pristine (010) facet of Pnma NiSi (smallest lattice constant b), surface Ni atom (bonded to 4 Si, and to Cl of the adsorbate; 0.2 Å above the adsorbate-free surface's top heavy atom; one of 2 alike) beside reacted WOCl4 (split into Cl3OW (on Ni and Si) and Cl (on Si)), coverage 0.89 per nm² by PBEsol ΔSCF on r2SCAN+rVV10 geometries (remark: its lab check passed, but had no case like this; the thin slab distorts; the surface is metastable, as it has a lower form; other products may be lower) -> core-level Ni 2p3/2 binding-energy shift (relative to the substrate's own line) -0.87 eV